Simulation summary

We ran HISS on Fe3As2O8 [P-1] (-1% biaxial strain in the (001) plane) and found that its maximum site-projected spin moment is 3.553 Bohr magnetons.
When ZnTe [P6<sub>4</sub>22, No. 181] is calculated with GGA-PBEsol, the theoretical band-gap energy is 0.45 eV. Experimentally, ZnTe (cubic, F-43m) has a band gap of 2.2 eV (298 K).
When KRbCu<sub>2</sub>C<sub>4</sub> [P4/mmm, No. 123] is calculated with LDA (remark: doubtful: it includes the strain energy of another functional's geometry), the heat of formation is 0.43 eV/atom.
We ran HSE on Pd<sub>6</sub>CuAuIn<sub>2</sub> [P-1, No. 2] (+1.6% biaxial strain in the (001) plane, other dimensions held) and found that its theoretical band-gap energy is 0.00 eV.
When TaNb<sub>3</sub>As<sub>2</sub>Sb<sub>2</sub> [Cm, No. 8] is calculated with PET-MAD-S 1.6 (machine-learned potential), the arithmetic mean of the Voigt and Reuss shear moduli is 76.37 GPa, the E<sub>Hill</sub> is 194.1 GPa, the Poisson's ratio (Voigt–Reuss–Hill average) is 0.271, the longitudinal sound speed in the polycrystalline material is 5.159 km/s, the aggregate shear-wave velocity V<sub>S</sub> is 2.891 km/s and the elastic Debye temperature θ<sub>D</sub> is 356.7 K.
When BaYPt4 [F-43m] is calculated with r²SCAN, the cell volume per atom is 19.9 Å^3/atom.
When PF<sub>3</sub> [Ama2, No. 40] is calculated with HSE06+D3, the theoretical band-gap energy is 7.28 eV.
When CmO<sub>2</sub> [Fm-3m, No. 225] (-1.5% biaxial strain in the (111) plane) is calculated with GGA-PBEsol (remark: doubtful), the density of states N(E) averaged over approximately E<sub>F</sub> ± 0.2 eV is 0.678 states/eV per atom, the average band velocity magnitude at E<sub>F</sub> is 1.912 10⁵ m/s and the spin polarization near the Fermi level is 100 %.